{"compound": "Sr2Ca4N3Cl3", "space_group": "P-3m1", "method": "r2SCAN meta-GGA", "net spin moment [μB/atom]": 0.00}
{"compound": "TiNiAs2", "space_group": "P-3m1", "method": "r2SCAN meta-GGA", "net spin moment [μB/atom]": 0.00}
{"compound": "Pr3GaO6", "space_group": "Cmc21", "method": "r²SCAN+rVV10", "remark": "4f moments left out", "net spin moment [μB/atom]": 0.00}
{"compound": "AgGaO2", "space_group": "Pna21", "method": "r²SCANh", "net spin moment [μB/atom]": 0.00}
{"compound": "PaHfTc2", "space_group": "Fm-3m", "method": "r²SCAN+rVV10", "net spin moment [μB/atom]": 0.00}
{"compound": "AgAl3As2Te2", "space_group": "P-4m2", "method": "r2SCAN meta-GGA", "net spin moment [μB/atom]": 0.00}
{"compound": "In4Sn3O12", "space_group": "P-1", "method": "r2SCAN meta-GGA", "net spin moment [μB/atom]": 0.00}
{"compound": "Ca7Zn24SnO32", "space_group": "P1", "method": "B3LYP", "net spin moment [μB/atom]": 0.00}
{"compound": "pyrochlore-type PbTcO3", "method": "r2SCAN meta-GGA", "net spin moment [μB/atom]": 0.50}
{"compound": "Cd2In2O5", "space_group": "Ima2", "method": "r2SCAN meta-GGA", "net spin moment [μB/atom]": 0.00}
{"compound": "TiGeTe4", "space_group": "Cmc21", "method": "r²SCAN+D4", "net spin moment [μB/atom]": 0.00}
{"compound": "ThAl3", "space_group": "Pm-3m", "method": "r2SCAN meta-GGA", "net spin moment [μB/atom]": 0.00}
{"compound": "Sc5HfN5", "space_group": "Cm", "method": "r2SCAN meta-GGA", "net spin moment [μB/atom]": 0.00}
{"compound": "IrAsTe", "space_group": "P213", "method": "r²SCAN+rVV10", "net spin moment [μB/atom]": 0.00}
{"compound": "Ce3GeTe2", "space_group": "C2/m", "method": "r²SCAN+rVV10", "remark": "the magnetic order is undecided", "net spin moment [μB/atom]": 0.00}
{"compound": "Tl3InS2", "space_group": "P3m1", "method": "r²SCAN+rVV10", "net spin moment [μB/atom]": 0.00}